{"formula": "wurtzite GaN", "sg": "P63mc", "case": "F on N's site next to Li on Ga's site, charge +1, spin 1/2, about Cs symmetry", "xc": "PBEsol on HSE06 geometries", "total net spin on fluorine atoms [electrons]": 0.00, "total net spin on gallium atoms [electrons]": 0.00, "total net spin on lithium atoms [electrons]": 0.02, "total net spin on nitrogen atoms [electrons]": 0.97}
{"formula": "HfZrO4", "sg": "Pc", "case": "F on O's site next to La on Zr's site, polar orthorhombic phase, Hf and Zr in alternate (001) planes, charge +1, spin 1/2, on the O site with 2 Hf and 1 Zr at a mean 2.11 Å, about C1 symmetry", "xc": "DD-PBE0 on HSE06 geometries", "remark": "a lower, rearranged state exists", "total net spin on fluorine atoms [electrons]": 0.00, "total net spin on hafnium atoms [electrons]": 0.00, "total net spin on lanthanum atoms [electrons]": 0.03, "total net spin on oxygen atoms [electrons]": 0.99, "total net spin on zirconium atoms [electrons]": -0.02}
{"formula": "cubic yttria", "case": "H-F pair (H_i–F_O), q = -1, S = 1/2, approximately C1 symmetry", "xc": "HSE06 hybrid DFT", "total net spin on fluorine atoms [electrons]": 0.00, "total net spin on hydrogen atoms [electrons]": 0.00, "total net spin on oxygen atoms [electrons]": 0.37, "total net spin on yttrium atoms [electrons]": 0.63}
{"formula": "ferroelectric orthorhombic hafnia", "case": "N-F pair (N_O–F_O), +1 charge state, spin-1/2, at O sites with 3 and 3 Hf neighbors at average distances of 2.10 and 2.10 Å respectively, near-C1 symmetry", "xc": "HSE06 hybrid DFT", "remark": "the electron may be partly the host's own", "total net spin on fluorine atoms [electrons]": 0.00, "total net spin on hafnium atoms [electrons]": -0.01, "total net spin on nitrogen atoms [electrons]": 0.84, "total net spin on oxygen atoms [electrons]": 0.17}